| formula | space group | system | method | remark | result |
|---|---|---|---|---|---|
| gaseous Ni(NH3)⁺ | - | cation of: amminenickel | ωB97M-V//ωB97X-D3(BJ) | - | ground-state multiplicity 2 |
| bare monoclinic HfO2 (-111) slab | - | band of the skeletal bend at N bonded to two C and two Hf (mixed with the rock of CH3 bonded to N; the higher in wavenumber of 2 such; one mode per cell) at the reacting site after the step SiMe3(NMe2) → SiMe3* + NMe2*, simulation cell of 1.3 nm² | rev-vdW-DF2 | not checked against measurements; the product may have lower forms | absolute IR intensity A per cell (E-field perpendicular to the surface) 2.7 km/mol |
| reaction Ru(acac)2(CO)2(g) + SiH3N(CH3)2(g) → RuSi(s) + 4/5 CH2CCCCH2(g) + CH3NCH2(g) + 2 CH3CHO(g) + 4 CO(g) + 17/5 H2(g) | - | acac: acetylacetonate | rev-vdW-DF2 | this method missed its lab check, putting depositions too far uphill | ZPE-uncorrected reaction energy (electronic energies only) 9.11 eV; reaction free energy ΔG(T = 200 °C, p_i = 1 bar for each gas) 1.45 eV; reaction free energy ΔG(T = 300 °C, p_i = 1 bar for each gas) 0.08 eV; reaction free energy ΔG(T = 400 °C, p_i = 1 bar for each gas) -1.28 eV |
| pseudomorphic Zr on clean MgO(100) | - | - | r²SCAN+rVV10 | this method missed its lab check on wetting | wetting energy per atom for monolayer 1 (relative to unstrained bulk metal, negative if wetting is favorable) 1.19 eV; differential formation energy per atom of monolayer 2 (reference: unstrained bulk metal) -0.18 eV; differential formation energy per atom of monolayer 3 (reference: unstrained bulk metal) 0.16 eV; change in surface energy on adding the first monolayer, relative to the bulk metal 2.17 J/m^2; E_b(1 ML) = (E_slab + N E_atom − E_ML/slab)/N 4.76 eV |
| an intermediate of the gas-phase ligand exchange ZrCl4 + AlH(CH3)2 → ZrHCl3 + Al(CH3)2Cl | - | singlet, with both the old and the new bonds | ωB97X-D3(BJ) | - | d(Zr–Cl) for the bond broken by the reaction 2.64 Å; Zr-Cl Mayer bond order (bond broken by the reaction) 0.48; d(Al–H) for the bond broken by the reaction 1.67 Å; Al-H Mayer bond order (bond broken by the reaction) 0.51; d(Zr–H) for the bond formed by the reaction 2.06 Å; Zr-H Mayer bond order (bond formed by the reaction) 0.43 |
| clean Ru(0001) surface | - | reaction Hf(OtBu)4 → C16H35HfO4* + H* (by C-H scission; Hf(OtBu)4 = tetrakis(tert-butoxo)hafnium) at a full inhibitor layer of aniline (bound by aniline → C6H6N* + ½ H2; 1.9 per nm²), in-plane cell area 1.57 nm², pressure of the gas 10 Pa | transition-state theory on r²SCAN+rVV10 | not checked against measurements; assumes that the H is carried off; with estimated vibrations | log10 of the site-normalized net reaction rate in s⁻¹ at 150 °C, with competing channels neglected -0.2; log10 of the site-normalized net reaction rate in s⁻¹ at 250 °C, with competing channels neglected -1.2; log10 of the site-normalized net reaction rate in s⁻¹ at 350 °C, with competing channels neglected -1.9 |
| amorphous Al2O3 surface with OH at an areal density of 7.2 nm⁻² | - | S atom (in F2S; bonded to 2 F, and to O of the surface) of reacted SF4 (split into F2OS (with O from the slab, with no bond to the surface), HF (with H from the slab, with no bond to the surface) and F (on Al)), adsorbate coverage of 0.90 per nm² | r²SCAN ΔSCF on r²SCAN+rVV10 geometries | not checked against measurements; one small patch, and a learned potential made the glass; the surface is metastable, as it has a lower form; other products may be lower; less sure, as electrons probably drifted into a level that the hole pulls down | XPS chemical shift of S 2p3/2 vs. S bonded to 4 F in SF4(g) -3.30 eV; final-state term of ΔBE(S 2p3/2) vs. gas-phase SF4 (reference S bonded to 4 F) -1.22 eV |
| monoclinic Ga2O3 | - | Li_{Ga} center, Ga sublattice position coordinated by 6 O atoms, mean separation 2.00 Å, total spin magnetization 1 μB (charge state -1), 0 μB (charge state -2), metastable state of the -1 defect | HSE06 | other motions may carry the capture; the carrier moves to other atoms on the way, and a lower barrier may exist; the host also self-traps holes; such barriers missed their lab check, and real ones can be far lower | nonradiative hole capture barrier in the Marcus approximation, charge state -2 before capture 0.03 eV |
| hcp Sr | P6_3/mmc, hexagonal | r2SCAN lattice parameters and atomic positions | r²SCAN with spin–orbit coupling | - | product of bulk resistivity and electron mean free path for current along a, with constant mean free path 35.7 ×10⁻¹⁶ Ω m²; resistivity–mean free path product for transport along c, constant-λ approximation 19.9 ×10⁻¹⁶ Ω m²; ρλ (constant λ, from direction-averaged σ) 28.2 ×10⁻¹⁶ Ω m² |
| gas-phase dissociative electron attachment e⁻ + nPrSH → C2H5⁻ + CH2SH | - | parent molecule: 1-propanethiol | PBE0-D3(BJ)//ωB97X-D3(BJ) | not checked against measurements | thermodynamic threshold (T = 0 K) 3.74 eV |
| F-substituted ZnO (P63mc, O-site dopant fraction 6.25%, dopant concentration 2.6×10²¹ cm⁻³) | - | periodic dopants in charge state q = 0, undoped lattice parameters from r2SCAN, w/o SOC | LAK on r²SCAN geometries | not checked against measurements | Fermi level relative to the conduction band minimum of the undoped host at the same electron concentration with a jellium background 1.746 eV |
| indium gallium oxide (amorphous, 1 In per 1 Ga) | - | O atom (bonded to 4 In at 2.12 to 2.35 Å), defect-free, melt-quenched sample 1 | r2SCAN | such values missed their lab check; a learned potential made the glass; the sign means little, as η is near 1 | ¹⁷O quadrupolar coupling constant C_Q 2.48 MHz; asymmetry parameter of the nuclear quadrupole interaction 0.94 |
| N on O's site in amorphous InGaZnO4 (cooled at 3 K/ps) | - | at an O site originally bonded to Ga at 1.82 Å, Zn at 1.91 Å, In at 2.07 Å | DD-PBE0 | a learned potential made the glass; not checked against measurements, and a related check on crystals missed; a single hole may be bound too weakly; one site in one model | effective U parameter (correlation energy) 0.74 eV |
| CH3NHCCH2 adsorbed on Rh(111) | - | - | rev-vdW-DF2 | - | net Bader charge of the adsorbate -0.08 e; adsorption-induced work function change at a coverage of one adsorbate per 1.01 nm² -1.08 eV; top harmonic vibrational frequency of the adsorbed species 3321 1/cm |
| adsorbed SiF4 on β-Si3N4(0001) with surface densities of 6.0 nm⁻² OH and 6.0 nm⁻² NH | - | adsorbed as the whole molecule, 0.67 per square nanometre | RPBE-D3//r²SCAN+rVV10 | not checked against measurements; the surface is metastable, as it has a lower form | ΔE_ads (negative means binding) -0.28 eV |
| solid Ru(C6H4N)(C5H5) (C6H4N has SMILES [N-]=C=C1C=CC=C1) | - | molecular crystal, space group P212121, 4 formula units per primitive cell, hypothetical packing copied from the Fe analogue | r²SCAN-D4//rev-vdW-DF2 | the same calculation in rev-vdW-DF2 missed its lab check on differences between like compounds; melting and decomposition are ignored; this method overstates metal-organics' vapor pressures, on average over tenfold | log10 of the vapor pressure in Pa at 25 °C -0.4; log10 of the vapor pressure in Pa at 50 °C 0.8; log10 of the vapor pressure in Pa at 100 °C 2.8; log10 of the vapor pressure in Pa at 150 °C 4.3; temperature for a sublimation pressure of 1 Torr 354 K |
| H⁻ production by DEA to gas-phase IrH2Cl with IrHCl as the neutral fragment | - | - | PBE0-D3(BJ)//ωB97X-D3(BJ) | not checked against measurements | thermodynamic threshold (T = 0 K) 2.44 eV |
| substitutional Cl on Al sites at the Σ5 (210)[001] STGB in L1₂ Al3Sc | - | boundary loaded with 0.89 solute atoms per nm² | RPBE | not checked against measurements | ΔE_seg, most stable site, referenced to the like site in bulk Al3Sc (negative for binding) -1.27 eV |
| 4H-SiC(11-20) with an overlayer of SiO2 | - | Si atom (bonded to 3 O at 1.63 to 1.64 Å and 1 Si at 2.46 Å; 1.4 Å from the defect's centre; 3.8 Å into the amorphous SiO2 from the interface) at an O vacancy (charge 0; 4.0 Å into the amorphous SiO2 from the interface) in a stack | r²SCAN ΔSCF on HSE06 geometries | atoms' shifts narrowly missed their lab check; one small model of the interface; the frozen core made Si's shifts 12% too large in test molecules | XPS binding-energy shift of Si 2p from the same atom's defect-free value -0.65 eV |
| initially bare wurtzite ZnO(10-10) after replacing 3.0 O per nm² by 2 Cl apiece | - | reaction O(surface) + Cl2(g) → 2 Cl(surface) + 1/2 O2(g), cell area 1.34 nm² | r²SCAN+rVV10 | not checked against measurements; a rebuilt layer, which a real surface needn't reach | mean ΔE_rxn from zero up to this coverage -2.02 eV |
| Mo(C6H6)(CO)3(ads) on O-precovered Mo(110) with an O areal density of 11.4 × 10^14 cm⁻² | - | A = 1.75 nm² | optB88-vdW//rev-vdW-DF2 | the same calculation in rev-vdW-DF2 missed its lab check on clean surfaces; the layer rearranges into a higher form than its reference, and a lower one may exist; the layer has a lower arrangement that the search missed | binding energy to the surface (negative if bound) -1.74 eV |
| wurtzite AlN with B on 6.25% of the cation sites | - | stress-free, one quasi-random Al45B3N48 cell, uniform polarization reversal through the layered hexagonal structure | r²SCAN+rVV10 | - | V/N_cation at the transition state 19.10 Å3; c/a (TS) 1.316; theoretical energy band gap (at the transition state) 3.69 eV |
| AsTa | I4_1md, tetragonal | unsupported (100) film with a thickness of 0.69 nm, made, 4 ML thick | RPBE on rescaled r²SCAN geometries | - | Fermi-level DOS per atom 0.312 states/(eV atom) |
| reaction Al(N(CH3)2)2* + TiCpCl3* → Al(N(CH3)2)2Cl* + TiCpCl2* on Al-terminated Al3Ti(110) | - | - | optB88-vdW//rev-vdW-DF2 | this method puts whole depositions too far uphill | energy change of the surface reaction, each species adsorbed on its own -1.12 eV |
| NTa2 | P-3m1, trigonal | r2SCAN lattice parameters and atomic positions | HSE06 + Boltzmann transport with a constant relaxation time | the same calculation in r2SCAN missed its lab check on Hall coefficients for a constant mean free path | normal Hall coefficient at 295 K (low field along a, negative for n-type conduction) -1.23 ×10⁻¹⁰ m³/C; R_H (ordinary, B → 0, B ∥ c, T = 295 K, negative if electron-like) -1.36 ×10⁻¹⁰ m³/C; 295 K ordinary Hall coeff. (low field, avg. over directions, − for electrons, + for holes) -1.27 ×10⁻¹⁰ m³/C |
| first transition state in the aqueous cleavage of the Si-Si bond of SiF-Si at a corner of a ten-atom cage cut from silicon and capped with H, as on a (111) face (a cluster model of silicon) by F⁻ | - | 3 further explicit waters, etchant at 1 mol/L, associative path; at this point: Si-F forms | ωB97M-V/SMD//B3LYP-D4 | - | Si–Si(leaving group) Wiberg bond index 0.95; IAO charge on the central Si atom 0.69 e; leaving-silicon IAO charge 0.20 e; Wiberg index of the developing Si···F bond 0.17 |
| 2H-MoSe2 | - | C_{Mo} center | r²SCAN+rVV10 | the spin is unsure | number of unpaired spins in charge state +1 1; number of unpaired spins in charge state -1 1; number of unpaired spins in charge state -2 0.0; C local moment for q = +1 (PAW sphere) 0.00 Bohr magnetons; C local moment for q = -1 (PAW sphere) 0.01 Bohr magnetons |
| TiN(111) ending in a complete oxygen layer at the would-be nitrogen sites, with every third O atom bonded to H | - | MoO2Br2 adsorbed, in-plane cell area 0.93 nm², pressure of the gas 10 Pa | transition-state theory on r²SCAN+rVV10 | not checked against measurements; crowded by its periodic images; the adsorbed molecule is an ion | log10(θ) at adsorption-desorption equilibrium for the intact molecule, 250 °C, reactions ignored -1.4 |
| α-cristobalite SiO2(101) slab terminated by 4.9 single Si–OH groups per nm² of surface | - | etch step (*O)3HfF + HF(g) + H2O(g) → (*O)2HfF2···*OH + H2O(g) (HF adding across the Hf-O back bond, with H2O as the proton's relay; Hf in place of the reacting Si atom), in-plane cell area of 1.63 nm² | rev-vdW-DF2//r²SCAN+rVV10 | r2SCAN+rVV10 missed its lab check on barriers; a better way to the gas may need less; no saddle was found | overall energy barrier (largest increase from any state to a subsequent one, including desorption) 0.82 eV |
| adlayer of NbCp on Si-terminated NbSi2(10-12) | - | A = 1.53 nm² | rev-vdW-DF2 | not checked against measurements; the surface itself rearranges | average formation energy per adsorbate at a coverage of 2.0 nm⁻², relative to bulk Nb and gas-phase CH4 and H2 3.46 eV; average formation energy per adsorbate at a coverage of 2.6 nm⁻², relative to bulk Nb and gas-phase CH4 and H2 3.57 eV; average formation energy per adsorbate at a coverage of 4.6 nm⁻², relative to bulk Nb and gas-phase CH4 and H2 4.66 eV |
| O interstitial in amorphous In-Ga-Zn-O (In:Ga:Zn = 3:2:1) | - | peroxide configuration when the defect charge is 0, one O coordinated to In at 2.13 and 2.27 Å, the other to In at 2.23, 2.25 and 2.34 Å | HSE06 | a learned potential made the glass; not checked against measurements, and a related check on crystals missed; one site in one model | transition level ε(0/2-) measured from the VBM 1.47 eV |
| amorphous In-Ga-Zn oxide (In:Ga:Zn = 1:4:1) | - | In atom (neighbours O at 2.07, 2.09, 2.12, 2.19 and 2.20 Å; nearest metal Ga at 3.00 Å; 4.5 Å from the defect) at an O vacancy (charge +1; the missing O was bonded to 3 Ga; nearest metals Ga at 1.7 Å, Ga at 2.1 Å, Ga at 2.4 Å, Ga at 3.4 Å and In at 3.6 Å) | LAK on r²SCAN geometries | not checked against measurements; a learned potential made the glass; the isotropic part lacks core polarization; this form is never the stable one in HSE06 | ¹¹⁵In Fermi contact hyperfine coupling 38.2 MHz; ¹¹⁵In A-tensor principal value (smallest by absolute value) 36.4 MHz; ¹¹⁵In HFCC (intermediate-magnitude principal component) 36.9 MHz; ¹¹⁵In A-tensor principal value (largest by absolute value) 41.2 MHz |